PBE0-D3(BJ)//ωB97X-D3(BJ) run on the gas-phase dissociation AlH(OMe) → Al(OMe) + H (remark: not checked against measurements) finished: BDE(0 K) = 1.47 eV